Calculated properties

compound & space group & theory & theoretical onset above band gap [eV] & onset of direct absorption at 10 per μm [eV] & direct absorption at 589 nm [per μm] & efficiency of an ideal solar cell 0.5 μm thick by direct absorption [%] \\
\hline
Ge$_{4}$TeSe$_{3}$ & R3m, rhombohedral & r2SCAN shifted to the HSE06 gap + spin-orbit coupling & 0.17 & 1.07 & 69 & 3.0 \\
copper gold gallium oxide (CuAuGa$_{2}$O$_{4}$) & P$\bar{6}$m2, hexagonal & r2SCAN shifted to the HSE06 gap & 1.95 & 3.50 & 0.00 & 0.7 \\